First-principles data

Calculations on a vacuum-separated Hf₀.₅Zr₀.₅O₂ (112) slab containing 8 cation planes and constructed from the tetragonal structure (space group P42/nmc) (alternating Hf/Zr planes, coverage of 3 O_ads (peroxo) per 37 Å² per side, indexed to a 3.6 × 3.6 × 5.2 Å cell) with r2SCAN+rVV10 (remark: not checked against measurements; it may have no barrier to the lower form; rough, as the bare film leaves this phase; only metastable) yield an energy change from the bare film (per O added as a peroxide, taking up O2, negative if favorable) of 0.386 eV. Calculations on a free-standing (001) film of 8 cation layers cut from polar orthorhombic (Pca21) HfO2 (polar axis c, with 1 × (F⁻ added on the positive face and O replaced by F on the negative face) per 26 Å² cell) with r2SCAN+rVV10 (remark: not checked against measurements; rough, as the bare film leaves this phase) yield an energy change from the bare film (per pair of charges put on the faces, taking up HF and giving off H2O, negative if favorable) of -1.533 eV. With r2SCAN+rVV10, we obtain for a Pbcn ZrO₂ (011) slab in vacuum (8 cation layers) (indexing cell 5.0 Å × 5.6 Å × 5.2 Å, H₂O uptake of 3 per 38 Å² per side) (remark: this method missed its lab check; the Pbcn crystal isn't quite a minimum; rough, as the bare film leaves this phase) an energy change from the bare film (per H2O taken up, negative if favorable) of -1.533 eV.